Relaxed structures from a DFT study of a Ge vacancy near the interface of SiO2 on Si0.5Ge0.5(001) strained to Si

They can include metastable forms and reference structures, such as a clean host or a free molecule. Learned potentials proposed many of the starting structures, and made any amorphous part.

A periodic cell (Ge43H6O69Si89, charge +2), relaxed in r2SCAN:
207
Lattice="10.8886 0 0 0 10.8886 0 0.5626 0.159 30.5215" pbc="T T T"
O 2.863 8.13 0.171
O 8.383 2.635 0.277
Si 4.391 4.123 0.615
Si 1.688 7.053 0.593
Si 3.929 9.3 0.64
Si 1.297 1.216 0.733
Si 9.13 9.077 0.741
Si 7.286 1.508 0.767
Si 7.488 7.315 0.764
Si 9.46 3.73 0.873
Si 2.796 5.367 1.886
Ge 5.708 2.768 2.037
Si 8.316 5.463 1.998
Ge 0.127 8.204 1.968
Ge 5.617 8.206 1.971
Si 2.788 10.848 2.03
Si 8.284 10.786 2.141
Ge 0.09 2.56 2.266
Ge 4.187 6.732 3.318
Ge 4.207 1.371 3.35
Si 1.534 4.061 3.41
Ge 9.704 6.771 3.431
Si 7.021 4.119 3.451
Si 1.47 9.51 3.451
Si 6.88 9.539 3.502
Ge 9.616 1.153 3.654
Si 2.868 2.729 4.809
Ge 5.555 5.397 4.811
Si 2.85 8.152 4.783
Si 8.305 8.159 4.828
Si 8.319 2.734 4.863
Ge 0.172 5.412 4.886
Ge 5.521 10.889 4.874
Ge 0.125 10.632 5.079
Ge 1.515 1.345 6.231
Ge 6.956 1.375 6.236
Si 4.185 4.079 6.205
Si 9.655 4.068 6.243
Ge 6.937 6.801 6.202
Si 4.15 9.503 6.216
Ge 1.523 6.843 6.296
Si 9.607 9.239 6.488
Si 8.368 5.498 7.582
Ge 5.579 8.22 7.624
Si 2.843 10.849 7.623
Ge 0.155 2.75 7.657
Ge 5.613 2.813 7.666
Si 2.877 5.436 7.673
Si 8.293 10.845 7.669
Ge 9.793 7.184 8.615
Ge 4.18 1.408 9.011
Si 1.527 4.112 9.033
Si 7.049 4.159 9.036
Ge 9.632 1.367 9.05
Ge 4.236 6.812 9.059
Si 1.588 9.552 9.113
Si 6.911 9.587 9.053
Ge 11.015 5.596 10.262
Si 8.354 8.239 10.303
Si 2.877 2.787 10.443
Ge 5.548 0.061 10.454
Si 8.325 2.798 10.455
Ge 5.646 5.439 10.459
Si 2.888 8.186 10.468
Ge 11.006 10.841 10.452
Ge 1.589 1.373 11.831
Si 4.245 4.103 11.845
Si 9.686 4.198 11.764
Ge 1.526 6.8 11.825
Ge 7.077 6.85 11.798
Si 9.594 9.506 11.809
Si 4.187 9.618 11.845
Ge 6.93 1.454 11.864
Ge 11.073 2.81 13.169
Si 2.922 5.441 13.224
Ge 10.965 8.148 13.2
Ge 5.636 8.28 13.151
Si 8.229 10.849 13.162
Si 8.37 5.463 13.252
Si 2.872 10.908 13.317
Ge 5.569 2.828 13.367
Ge 9.62 1.326 14.448
Si 1.464 9.475 14.54
Si 1.619 4.096 14.615
Ge 4.296 6.888 14.575
Si 7.042 4.192 14.71
Ge 9.656 6.809 14.749
Si 6.935 9.573 14.66
Ge 4.19 1.419 14.811
Si 10.94 10.782 15.817
Si 8.39 2.703 15.939
Si 2.829 8.198 15.931
Ge 11.147 5.398 16.054
Ge 5.835 5.751 16.085
Si 8.27 8.253 16.073
Si 3.028 3.012 16.201
Ge 5.623 10.903 16.169
O 1.088 0.93 16.543
Si 10.095 3.638 17.23
Si 4.256 4.625 17.329
Si 9.453 9.787 17.338
Si 7.329 1.201 17.397
Si 1.851 6.602 17.355
Si 3.984 9.619 17.353
Si 0.814 2.024 17.714
O 2.308 2.683 17.687
Ge 6.955 7.204 17.775
O 3.092 5.66 17.863
O 8.425 10.961 17.872
H 3.051 10.579 18.006
O 5.054 4.004 18.595
H 9.657 4.059 18.569
O 10.04 8.998 18.643
O 6.834 2.043 18.695
O 1.125 7.229 18.661
Si 5.342 8.572 18.897
O 11.222 1.212 19.021
Si 6.35 3.434 19.375
O 7.576 4.504 19.398
O 9.613 6.46 19.437
Si 10.667 7.705 19.417
Si 8.044 6.049 19.664
O 5.946 9.874 19.706
O 4.779 7.537 20.039
Si 10.949 1.261 20.622
O 5.87 3.137 20.866
O 11.093 8.174 20.897
O 9.361 1.207 20.99
O 0.703 2.643 21.117
O 7.784 6.337 21.247
Si 5.66 10.436 21.214
O 0.735 10.806 21.241
O 4.67 0.818 21.258
O 3.285 3.008 21.488
Si 4.735 2.369 21.725
Si 4.594 7.686 21.656
O 7.066 10.919 21.813
O 1.611 4.998 21.895
Si 10.966 9.462 21.873
Si 1.804 3.378 22.04
O 3.073 7.285 22.011
O 4.962 9.222 22.038
Si 8.621 0.267 22.102
O 9.379 9.724 22.099
O 5.564 6.698 22.477
Si 7.053 6.117 22.692
Si 2.354 6.089 22.832
O 7.013 4.555 23.136
O 5.231 2.539 23.256
O 0.8 9.171 23.276
O 1.529 2.829 23.531
O 8.756 0.949 23.551
O 3.49 5.245 23.62
O 1.368 6.709 23.944
O 7.757 6.952 23.888
Si 6.229 3.502 24.1
H 1.988 3.215 24.284
Si 0.693 8.081 24.461
O 10.053 7.763 24.796
O 7.225 2.555 24.948
Si 8.102 1.196 25
O 5.364 4.362 25.169
Si 3.936 5.106 25.157
Si 8.62 7.215 25.231
O 7.196 10.794 25.431
O 2.773 4.179 25.821
O 4.042 6.557 25.846
O 1.402 8.651 25.78
O 9.328 1.416 26.033
O 8.775 5.817 26.058
O 7.967 8.352 26.194
O 5.444 8.817 26.206
Si 6.889 9.54 26.418
H 2.85 10.628 26.423
O 0.778 2.65 26.654
Si 4.552 7.655 26.919
Si 2.17 9.444 26.955
Si 10.173 2.212 27.142
Si 2.053 3.528 27.108
O 9.387 3.589 27.512
Si 8.989 5.166 27.521
O 3.27 8.4 27.578
O 3.134 2.582 27.853
O 5.287 4.149 27.931
O 6.915 10.147 27.935
O 5.426 6.837 28.029
O 1.634 4.728 28.103
O 1.111 9.926 28.093
O 5.417 1.45 28.285
O 10.186 5.984 28.286
O 10.366 1.173 28.386
O 7.612 5.328 28.351
Si 4.581 2.81 28.523
Si 6.027 5.444 28.591
Si 6.177 0.211 29.004
Si 0.609 5.475 29.089
Si 11.028 10.752 29.079
O 9.91 9.737 29.702
O 1.431 6.679 29.801
H 7.73 7.242 29.863
O 5.105 10.211 29.852
O 7.275 0.863 30
O 4.418 3.116 30.116
O 10.995 4.411 30.203
O 5.751 5.378 30.207
H 2.425 2.318 30.293
O 0.94 0.321 30.415

A periodic cell (Ge43H6O69Si89, net moment 2 μB), relaxed in r2SCAN:
207
Lattice="10.8886 0 0 0 10.8886 0 0.5626 0.159 30.5215" pbc="T T T"
O 2.859 8.145 0.15
O 8.374 2.652 0.268
Si 4.396 4.137 0.641
Si 1.69 7.069 0.606
Si 3.931 9.306 0.641
Si 1.311 1.226 0.728
Si 7.28 1.526 0.781
Si 7.493 7.337 0.776
Si 9.134 9.092 0.761
Si 9.447 3.76 0.861
Si 2.8 5.38 1.889
Si 8.312 5.482 2.007
Ge 0.133 8.216 1.978
Ge 5.61 8.215 1.966
Si 2.805 10.862 2.021
Ge 5.714 2.786 2.06
Si 8.275 10.806 2.141
Ge 0.094 2.6 2.212
Ge 4.192 6.754 3.339
Ge 4.212 1.376 3.372
Si 1.529 4.066 3.408
Ge 9.709 6.777 3.443
Si 1.484 9.536 3.449
Si 7.02 4.144 3.482
Si 6.87 9.541 3.502
Ge 9.611 1.231 3.605
Si 2.882 2.75 4.807
Ge 5.566 5.421 4.85
Si 2.849 8.159 4.78
Si 8.303 8.183 4.812
Si 8.314 2.758 4.881
Ge 0.177 5.388 4.865
Ge 5.523 10.888 4.888
Ge 0.142 10.758 4.98
Ge 1.543 1.364 6.242
Si 4.19 4.081 6.244
Ge 6.995 6.81 6.248
Si 4.146 9.501 6.234
Ge 6.951 1.386 6.264
Si 9.659 4.082 6.272
Ge 1.504 6.832 6.274
Si 9.608 9.419 6.334
Si 2.857 5.431 7.641
Ge 5.581 8.2 7.638
Si 2.809 10.818 7.649
Ge 0.15 2.744 7.665
Ge 5.591 2.789 7.67
Si 8.379 5.47 7.666
Si 8.295 10.854 7.65
Ge 10.852 7.977 7.833
Ge 4.164 1.363 8.999
Si 7.02 4.133 9.047
Si 1.461 4.167 9.033
Si 1.45 9.466 9.032
Si 7.024 9.468 9.042
Ge 9.633 1.349 9.07
Ge 4.196 6.81 9.063
Ge 10.833 5.624 10.304
Si 8.473 8.034 10.33
Si 2.845 2.789 10.446
Si 2.84 8.213 10.448
Ge 5.579 10.874 10.44
Si 8.309 2.774 10.464
Ge 5.617 5.428 10.461
Ge 11.029 10.836 10.469
Ge 1.556 1.365 11.837
Si 4.22 4.087 11.846
Si 9.666 4.143 11.817
Ge 1.491 6.775 11.798
Ge 7.053 6.823 11.826
Si 9.603 9.46 11.791
Si 4.172 9.576 11.835
Ge 6.92 1.409 11.856
Ge 11.073 2.774 13.215
Si 2.894 5.421 13.226
Ge 10.973 8.134 13.211
Ge 5.607 8.259 13.17
Si 8.225 10.807 13.152
Si 8.337 5.417 13.281
Si 2.87 10.902 13.31
Ge 5.554 2.8 13.359
Ge 9.611 1.277 14.46
Si 1.469 9.46 14.549
Si 1.593 4.087 14.636
Ge 4.273 6.86 14.588
Si 7.015 4.152 14.731
Ge 9.644 6.789 14.745
Si 6.924 9.547 14.658
Ge 4.172 1.402 14.813
Si 10.936 10.746 15.835
Si 8.377 2.665 15.945
Si 2.816 8.178 15.95
Ge 11.131 5.396 16.078
Ge 5.813 5.72 16.102
Si 8.269 8.239 16.075
Si 3.021 3.003 16.21
Ge 5.621 10.894 16.167
O 1.079 0.9 16.567
Si 10.078 3.619 17.23
Si 4.237 4.609 17.346
Si 7.323 1.176 17.407
Si 1.838 6.588 17.377
Si 3.987 9.604 17.354
Si 9.444 9.764 17.35
Si 0.801 2.013 17.712
O 2.296 2.666 17.702
Ge 6.947 7.188 17.768
O 3.074 5.642 17.899
O 8.418 10.938 17.902
H 3.068 10.56 18.035
O 5.026 3.982 18.626
H 9.643 4.01 18.582
O 6.822 2.02 18.713
O 1.123 7.218 18.697
O 10.017 8.977 18.676
Si 5.347 8.559 18.891
O 11.218 1.213 19.038
Si 6.335 3.414 19.378
O 7.558 4.487 19.419
Si 10.652 7.682 19.429
O 9.606 6.43 19.456
Si 8.025 6.039 19.652
O 5.949 9.854 19.729
O 4.772 7.531 20.045
Si 10.938 1.246 20.627
O 5.867 3.115 20.88
O 11.066 8.146 20.922
O 9.35 1.191 20.999
O 0.691 2.616 21.16
O 7.767 6.335 21.244
Si 5.655 10.417 21.226
O 0.718 10.786 21.247
O 4.662 0.798 21.282
O 3.278 2.986 21.511
Si 4.734 2.353 21.736
Si 4.584 7.676 21.654
O 7.054 10.908 21.843
O 1.607 4.979 21.905
Si 10.949 9.444 21.881
O 3.06 7.277 22.013
Si 8.611 0.259 22.114
Si 1.8 3.359 22.062
O 4.953 9.207 22.057
O 9.366 9.715 22.124
O 5.545 6.681 22.482
Si 7.042 6.114 22.684
Si 2.347 6.079 22.833
O 7.011 4.553 23.139
O 5.229 2.531 23.27
O 0.793 9.163 23.283
O 8.757 0.956 23.557
O 1.537 2.829 23.563
O 3.486 5.245 23.626
O 1.354 6.695 23.942
O 7.739 6.959 23.879
Si 6.227 3.502 24.105
H 1.991 3.233 24.309
Si 0.682 8.068 24.463
O 10.039 7.753 24.787
Si 8.108 1.203 25.008
O 7.228 2.561 24.953
O 5.362 4.365 25.17
Si 3.937 5.114 25.162
Si 8.602 7.215 25.224
O 7.202 10.8 25.433
O 2.77 4.194 25.825
O 4.052 6.569 25.841
O 1.393 8.628 25.782
O 9.338 1.431 26.033
O 8.748 5.813 26.039
O 7.962 8.358 26.186
O 5.444 8.83 26.216
Si 6.891 9.552 26.43
H 2.838 10.612 26.401
O 0.783 2.67 26.67
Si 4.556 7.661 26.927
Si 2.157 9.437 26.954
Si 2.059 3.55 27.126
Si 10.177 2.225 27.155
O 9.383 3.603 27.501
Si 8.993 5.182 27.513
O 3.264 8.399 27.572
O 3.148 2.606 27.853
O 5.307 4.158 27.93
O 6.927 10.167 27.936
O 5.431 6.84 28.028
O 1.646 4.76 28.104
O 1.09 9.932 28.069
O 10.207 6.019 28.22
O 5.413 1.455 28.27
O 7.623 5.351 28.349
O 10.366 1.178 28.386
Si 4.596 2.823 28.534
Si 6.038 5.452 28.608
Si 6.176 0.224 29.014
Si 0.604 5.513 29.079
Si 11.028 10.754 29.088
O 9.911 9.746 29.707
O 1.421 6.707 29.8
O 5.105 10.208 29.833
H 7.748 7.273 29.867
O 7.264 0.896 29.995
O 4.442 3.128 30.119
O 10.935 4.444 30.147
O 5.761 5.385 30.212
H 2.446 2.302 30.266
O 0.971 0.32 30.393

A periodic cell (Ge43H6O69Si89, charge +1, net moment 1 μB), relaxed in r2SCAN:
207
Lattice="10.8886 0 0 0 10.8886 0 0.5626 0.159 30.5215" pbc="T T T"
O 2.852 8.145 0.149
O 8.373 2.657 0.262
Si 4.399 4.142 0.634
Si 1.69 7.066 0.602
Si 3.922 9.306 0.634
Si 1.305 1.211 0.726
Si 7.279 1.531 0.771
Si 7.481 7.341 0.774
Si 9.123 9.101 0.758
Si 9.451 3.756 0.853
Si 2.813 5.382 1.892
Si 8.314 5.484 1.993
Ge 0.126 8.217 1.963
Ge 5.595 8.217 1.961
Si 2.799 10.855 2.027
Ge 5.714 2.788 2.056
Si 8.27 10.819 2.143
Ge 0.093 2.581 2.214
Ge 4.209 1.378 3.364
Si 1.544 4.046 3.386
Ge 4.19 6.76 3.357
Ge 9.706 6.78 3.427
Si 1.47 9.526 3.443
Si 7.027 4.15 3.469
Si 6.842 9.562 3.481
Ge 9.604 1.234 3.623
Si 2.888 2.741 4.811
Ge 0.19 5.37 4.816
Si 2.828 8.159 4.793
Si 8.276 8.2 4.762
Si 8.311 2.779 4.889
Ge 5.584 5.419 4.855
Ge 5.508 10.898 4.892
Ge 0.14 10.739 4.99
Ge 1.541 1.349 6.241
Si 4.199 4.087 6.241
Ge 7.012 6.84 6.239
Si 4.127 9.502 6.234
Ge 6.941 1.407 6.257
Si 9.692 4.104 6.26
Ge 1.471 6.797 6.268
Si 9.545 9.422 6.306
Si 2.86 5.426 7.638
Si 8.569 5.652 7.64
Ge 5.571 8.207 7.632
Si 8.275 10.876 7.644
Ge 0.157 2.738 7.657
Ge 5.632 2.841 7.679
Si 2.764 10.776 7.662
Ge 10.652 7.826 7.766
Ge 4.168 1.365 8.988
Si 1.508 4.117 9.03
Si 7.123 4.238 9.029
Si 1.348 9.369 9.028
Si 6.972 9.522 9.036
Ge 9.629 1.357 9.061
Ge 4.195 6.811 9.056
Ge 5.634 5.439 10.446
Ge 10.959 5.496 10.387
Si 2.821 8.198 10.438
Si 8.368 8.158 10.384
Si 2.873 2.766 10.459
Si 8.318 2.795 10.452
Ge 11.011 10.829 10.456
Ge 5.556 10.902 10.454
Ge 1.56 1.348 11.828
Ge 6.918 1.434 11.849
Si 4.241 4.09 11.841
Si 9.665 4.116 11.849
Ge 1.518 6.78 11.835
Ge 7.039 6.823 11.841
Si 9.603 9.494 11.821
Si 4.154 9.577 11.827
Ge 11.087 2.752 13.23
Si 2.921 5.414 13.241
Ge 10.964 8.131 13.218
Ge 5.593 8.269 13.175
Si 8.212 10.834 13.165
Si 8.345 5.427 13.29
Si 2.866 10.896 13.316
Ge 5.563 2.809 13.369
Ge 9.606 1.283 14.48
Si 1.605 4.082 14.639
Ge 4.281 6.863 14.606
Si 1.466 9.457 14.555
Si 7.02 4.163 14.741
Si 6.916 9.558 14.661
Ge 4.174 1.404 14.811
Ge 9.644 6.792 14.76
Si 10.935 10.746 15.842
Si 8.382 2.679 15.96
Si 2.817 8.18 15.956
Ge 11.138 5.392 16.078
Ge 5.822 5.73 16.115
Si 8.261 8.245 16.077
Si 3.028 3 16.219
Ge 5.616 10.898 16.175
O 1.079 0.906 16.558
Si 10.089 3.623 17.243
Si 7.32 1.183 17.415
Si 4.243 4.611 17.355
Si 1.84 6.588 17.382
Si 3.981 9.61 17.362
Si 9.44 9.767 17.359
Si 0.807 2.008 17.719
O 2.304 2.658 17.704
Ge 6.95 7.197 17.783
O 3.075 5.641 17.897
O 8.414 10.942 17.899
H 3.056 10.568 18.029
O 5.032 3.986 18.63
H 9.658 4.026 18.591
O 6.822 2.025 18.717
O 1.121 7.222 18.693
O 10.015 8.976 18.674
Si 5.343 8.567 18.902
O 11.214 1.2 19.032
Si 6.339 3.418 19.39
O 7.563 4.492 19.413
Si 10.654 7.686 19.436
O 9.609 6.434 19.456
Si 8.032 6.04 19.664
O 5.944 9.866 19.726
O 4.772 7.535 20.048
Si 10.944 1.248 20.628
O 5.872 3.121 20.888
O 11.072 8.155 20.922
O 9.357 1.198 21.002
O 0.703 2.626 21.132
O 7.772 6.335 21.25
Si 5.658 10.425 21.231
O 0.727 10.792 21.248
O 4.665 0.806 21.287
O 3.284 2.995 21.509
Si 4.736 2.359 21.745
Si 4.587 7.68 21.661
O 7.062 10.912 21.835
O 1.611 4.987 21.896
Si 10.957 9.451 21.886
O 3.063 7.283 22.016
Si 8.617 0.265 22.117
Si 1.801 3.367 22.051
O 4.96 9.211 22.056
O 9.373 9.722 22.125
O 5.55 6.684 22.482
Si 7.045 6.116 22.693
Si 2.347 6.082 22.833
O 7.016 4.554 23.143
O 5.23 2.538 23.278
O 0.801 9.167 23.286
O 1.521 2.831 23.546
O 8.755 0.96 23.561
O 3.486 5.247 23.626
O 1.351 6.695 23.94
O 7.74 6.962 23.887
Si 6.23 3.507 24.112
H 1.979 3.222 24.298
Si 0.685 8.069 24.463
O 10.041 7.762 24.79
Si 8.104 1.204 25.012
O 7.228 2.565 24.962
O 5.367 4.376 25.174
Si 3.935 5.112 25.162
Si 8.607 7.221 25.229
O 7.195 10.801 25.432
O 2.776 4.178 25.82
O 1.401 8.624 25.783
O 4.037 6.564 25.851
O 9.33 1.424 26.043
O 8.758 5.819 26.048
O 7.963 8.362 26.193
O 5.442 8.825 26.21
Si 6.886 9.551 26.425
H 2.829 10.62 26.409
O 0.781 2.661 26.661
Si 4.551 7.662 26.926
Si 2.157 9.437 26.954
Si 2.054 3.543 27.117
Si 10.176 2.223 27.153
O 9.391 3.604 27.507
Si 8.991 5.181 27.517
O 3.266 8.406 27.579
O 3.135 2.605 27.867
O 5.293 4.163 27.934
O 6.915 10.165 27.935
O 5.429 6.845 28.03
O 1.634 4.76 28.085
O 1.082 9.921 28.072
O 5.41 1.461 28.277
O 7.617 5.343 28.349
O 10.194 6.016 28.251
O 10.371 1.183 28.392
Si 4.586 2.826 28.536
Si 6.034 5.455 28.602
Si 6.17 0.226 29.009
Si 0.606 5.503 29.076
Si 11.024 10.751 29.082
O 9.898 9.753 29.709
O 1.43 6.692 29.803
O 5.1 10.216 29.839
H 7.735 7.278 29.866
O 7.261 0.89 29.999
O 4.436 3.131 30.126
O 10.964 4.429 30.159
O 5.764 5.389 30.212
H 2.45 2.293 30.276
O 0.968 0.303 30.396

A periodic cell (Ge43H6O69Si89, charge -1, net moment 1 μB), relaxed in r2SCAN:
207
Lattice="10.8886 0 0 0 10.8886 0 0.5626 0.159 30.5215" pbc="T T T"
O 2.834 8.181 0.165
O 8.35 2.688 0.283
Si 1.664 7.105 0.631
Si 4.38 4.172 0.682
Si 3.909 9.34 0.665
Si 1.291 1.278 0.761
Si 7.26 1.562 0.812
Si 7.467 7.391 0.819
Si 9.117 9.149 0.813
Si 9.416 3.805 0.879
Si 2.768 5.42 1.922
Si 2.785 0.013 2.039
Si 8.291 5.529 2.035
Ge 0.113 8.251 2.011
Ge 5.575 8.257 2.012
Ge 5.705 2.825 2.096
Ge 0.059 2.656 2.237
Si 8.259 10.87 2.197
Ge 4.189 1.417 3.393
Ge 4.139 6.797 3.392
Si 1.485 4.12 3.456
Si 7 4.197 3.519
Ge 9.684 6.819 3.485
Si 1.459 9.584 3.471
Si 6.858 9.574 3.537
Ge 9.579 1.337 3.671
Si 2.855 2.795 4.825
Si 2.774 8.194 4.844
Ge 5.505 0.039 4.9
Ge 0.125 5.437 4.944
Ge 5.535 5.464 4.875
Si 8.285 8.216 4.864
Si 8.302 2.882 4.982
Ge 0.12 10.828 4.979
Si 4.111 9.547 6.233
Ge 1.512 1.422 6.259
Ge 6.928 1.437 6.269
Si 4.157 4.12 6.265
Ge 6.966 6.822 6.289
Si 9.624 9.483 6.344
Ge 1.41 6.885 6.392
Si 9.595 4.246 6.453
Ge 5.54 8.238 7.618
Si 2.812 10.877 7.647
Si 8.274 10.891 7.629
Ge 5.561 2.805 7.678
Ge 11.008 2.788 7.696
Si 2.829 5.456 7.674
Si 8.311 5.686 7.949
Ge 10.762 8.113 7.987
Ge 4.213 1.328 9.014
Si 7.073 9.417 8.989
Si 1.494 9.529 9.033
Ge 9.631 1.34 9.076
Si 1.514 4.113 9.073
Si 6.977 4.114 9.066
Ge 4.21 6.812 9.071
Si 8.69 7.745 9.819
Ge 10.94 5.493 10.403
Si 2.852 8.212 10.44
Ge 5.641 10.803 10.41
Si 2.893 2.727 10.451
Si 8.305 2.755 10.464
Ge 5.601 5.404 10.485
Ge 11.035 10.826 10.479
Si 9.6 9.271 11.581
Ge 7.194 6.806 11.654
Ge 1.587 1.327 11.845
Ge 6.956 1.343 11.845
Ge 1.559 6.742 11.82
Si 4.221 9.532 11.825
Si 4.237 4.037 11.858
Si 9.697 4.059 11.851
Si 8.285 10.664 13.03
Ge 5.708 8.18 13.073
Ge 11.106 2.705 13.239
Si 2.936 5.374 13.239
Si 8.354 5.392 13.229
Ge 10.975 8.1 13.151
Ge 5.59 2.742 13.34
Si 2.91 10.852 13.295
Ge 9.643 1.146 14.395
Ge 4.358 6.812 14.541
Si 1.493 9.403 14.509
Si 1.615 4.052 14.643
Si 6.966 9.49 14.597
Si 7.053 4.107 14.689
Ge 9.665 6.75 14.705
Ge 4.197 1.363 14.801
Si 10.97 10.673 15.82
Si 8.411 2.579 15.857
Si 2.862 8.115 15.891
Si 8.291 8.196 16.043
Ge 11.14 5.367 16.064
Ge 5.856 5.664 16.087
Ge 5.665 10.839 16.116
Si 3.048 2.961 16.205
O 1.088 0.845 16.562
Si 10.084 3.56 17.167
Si 4.264 4.573 17.331
Si 1.864 6.552 17.349
Si 4.018 9.555 17.296
Si 9.462 9.715 17.325
Si 7.357 1.135 17.361
Si 0.814 1.977 17.687
O 2.312 2.619 17.692
Ge 6.974 7.153 17.754
O 3.096 5.604 17.884
O 8.45 10.902 17.881
H 3.103 10.519 17.971
H 9.586 3.925 18.506
O 5.05 3.963 18.628
O 6.857 2.004 18.659
O 1.155 7.199 18.673
O 10.022 8.934 18.666
Si 5.359 8.527 18.861
O 11.231 1.207 19.035
Si 6.368 3.382 19.352
O 7.584 4.461 19.432
Si 10.68 7.647 19.408
O 9.644 6.385 19.458
Si 8.054 6.016 19.642
O 5.944 9.83 19.71
O 4.766 7.516 20.027
Si 10.953 1.231 20.619
O 5.907 3.056 20.855
O 11.088 8.121 20.906
O 9.365 1.183 21
O 0.713 2.59 21.177
O 7.792 6.327 21.238
Si 5.659 10.394 21.205
O 0.726 10.764 21.235
O 4.661 0.772 21.284
O 3.306 2.986 21.485
Si 4.588 7.658 21.633
Si 4.754 2.333 21.715
O 7.06 10.891 21.818
O 1.618 4.959 21.922
Si 10.953 9.419 21.858
O 3.065 7.262 22.012
O 4.964 9.186 22.045
Si 8.617 0.238 22.098
Si 1.831 3.34 22.06
O 9.368 9.692 22.095
O 5.551 6.661 22.457
Si 7.052 6.112 22.669
Si 2.351 6.072 22.841
O 7.017 4.553 23.133
O 5.236 2.531 23.253
O 0.779 9.149 23.274
O 8.757 0.919 23.552
O 1.599 2.799 23.564
O 3.491 5.249 23.644
O 1.351 6.693 23.943
O 7.728 6.964 23.876
Si 6.229 3.501 24.092
H 2.037 3.222 24.31
Si 0.67 8.064 24.462
O 10.029 7.744 24.792
O 7.238 2.56 24.93
Si 8.117 1.203 25.001
O 5.366 4.353 25.168
Si 3.948 5.118 25.178
Si 8.584 7.223 25.227
O 7.203 10.814 25.449
O 4.078 6.577 25.848
O 1.377 8.636 25.78
O 2.777 4.213 25.852
O 9.351 1.454 26.014
O 8.714 5.823 26.049
O 7.948 8.373 26.186
O 5.433 8.855 26.242
H 2.812 10.616 26.42
Si 6.884 9.571 26.451
O 0.779 2.702 26.687
Si 4.55 7.676 26.944
Si 2.13 9.438 26.966
Si 10.17 2.246 27.157
Si 2.054 3.578 27.154
O 9.364 3.619 27.499
Si 8.976 5.2 27.525
O 3.24 8.396 27.571
O 3.139 2.634 27.887
O 5.297 4.184 27.953
O 5.425 6.864 28.048
O 6.922 10.195 27.953
O 1.636 4.792 28.123
O 1.057 9.93 28.077
O 10.198 6.042 28.208
O 5.404 1.48 28.295
O 10.349 1.19 28.377
O 7.614 5.371 28.374
Si 4.589 2.849 28.569
Si 6.028 5.476 28.64
Si 6.167 0.247 29.041
Si 0.585 5.546 29.094
Si 11.018 10.78 29.104
O 1.396 6.742 29.816
O 9.902 9.795 29.751
O 5.094 10.224 29.845
H 7.734 7.33 29.905
O 7.251 0.919 30.023
O 4.442 3.158 30.15
O 10.896 4.48 30.148
O 5.742 5.418 30.238
H 2.428 2.384 30.327
O 0.992 0.378 30.371
